First-principles data

Within r²SCAN, a neutral Ge-on-N antisite in Ca3GeN in Pm-3m (35-atom cell) is found to have an avg. 1NN radial relaxation around the defect (+ outward, − inward) of 0.278 Å and a maximum change in position of a host atom of 0.279 Å.

The neutral point defect V_S (site 5 of 5) in MgZn7S5Se3 in Cm (32-atom cell) was studied in r²SCAN, where its avg. 1NN radial relaxation around the defect (+ outward, − inward) equals -0.258 Å and its maximum change in position of a host atom equals 0.536 Å.

The neutral point defect V_Ag (next to 12 Ag) in Ag7Cu in Cmmm (32-atom cell) was studied in r²SCAN, where its avg. 1NN radial relaxation around the defect (+ outward, − inward) equals -0.040 Å and its maximum change in position of a host atom equals 0.066 Å.

The neutral point defect V_Pd (site 5 of 7) in Pd13In3 in Amm2 (32-atom cell) was studied in r²SCAN, where its avg. 1NN radial relaxation around the defect (+ outward, − inward) equals -0.045 Å and its maximum change in position of a host atom equals 0.123 Å.

A neutral Y vacancy (site 3 of 3) in LaY5Al4 in P4/mmm (40-atom cell) was studied in r²SCAN, where its avg. 1NN radial relaxation around the defect (+ outward, − inward) equals -0.470 Å and its maximum change in position of a host atom equals 0.474 Å.

Within r²SCAN, the neutral point defect V_Al (next to 10 Al and 1 Co) in MnCoAl12 in Amm2 (28-atom cell) is found to have an avg. 1NN radial relaxation around the defect (+ outward, − inward) of -0.083 Å and a maximum change in position of a host atom of 0.297 Å.

The neutral point defect Pd_Se in Pd8Zn2Se in P4/mmm (44-atom cell) was studied in r²SCAN, where its avg. 1NN radial relaxation around the defect (+ outward, − inward) equals 0.064 Å and its maximum change in position of a host atom equals 0.072 Å.

Within r2SCAN+D3(BJ), the neutral point defect Sn_Nb (site 2 of 2) in SnZrNb2S8 in P2/m (24-atom cell) is found to have an avg. 1NN radial relaxation around the defect (+ outward, − inward) of 0.073 Å and a maximum change in position of a host atom of 0.100 Å.

A neutral La vacancy in MgLa2YN in P4/mmm (30-atom cell) was studied in r²SCAN, where its avg. 1NN radial relaxation around the defect (+ outward, − inward) equals 0.168 Å and its maximum change in position of a host atom equals 0.251 Å.

The neutral point defect V_O (next to 1 H) in H2CuFe2As2O10 in P-1 (34-atom cell) was studied in r²SCAN (remark: not the ground state), where its avg. 1NN radial relaxation around the defect (+ outward, − inward) equals -1.087 Å and its maximum change in position of a host atom equals 1.137 Å.

A neutral Sr vacancy in SrNi2Si2 in I4/mmm (25-atom cell) was studied in r²SCAN, where its avg. 1NN radial relaxation around the defect (+ outward, − inward) equals 0.002 Å and its maximum change in position of a host atom equals 0.162 Å.

Within r²SCAN, the neutral point defect V_Te in Pb3SnSe3Te in Amm2 (32-atom cell) is found to have an avg. 1NN radial relaxation around the defect (+ outward, − inward) of -0.142 Å and a maximum change in position of a host atom of 0.308 Å.

The neutral point defect V_Sc (next to 2 Al, 4 In and 6 Sc) in Sc5In2Al in I4/mmm (32-atom cell) was studied in r²SCAN, where its avg. 1NN radial relaxation around the defect (+ outward, − inward) equals -0.049 Å and its maximum change in position of a host atom equals 0.155 Å.

Within r²SCAN, the neutral point defect V_Zn (site 1 of 3) in FeIr3Zn2 in Cmmm (36-atom cell) is found to have an avg. 1NN radial relaxation around the defect (+ outward, − inward) of -0.107 Å and a maximum change in position of a host atom of 0.136 Å.

The neutral point defect V_Pd in CmPd3 in Pm-3m (32-atom cell) was studied in PBEsol, where its avg. 1NN radial relaxation around the defect (+ outward, − inward) equals -0.018 Å and its maximum change in position of a host atom equals 0.074 Å.

The neutral point defect Bi_Se (6-fold site) in Bi2Sb2Se3Te3 in C2/m (30-atom cell) was studied in r2SCAN+D3(BJ), where its avg. 1NN radial relaxation around the defect (+ outward, − inward) equals 0.064 Å and its maximum change in position of a host atom equals 0.132 Å.